First-principles data

| Crystal | Symmetry | Functional | Result |
|---|---|---|---|
| trigonal Ta2LiNaS4 | P-3m1 | mBEEF | mean electron mass 0.57 m_e |
| rhombohedral zirconium disulfide | R-3m | DFT (LDA) | hole mass (harmonic mean over directions) 0.623 m_e |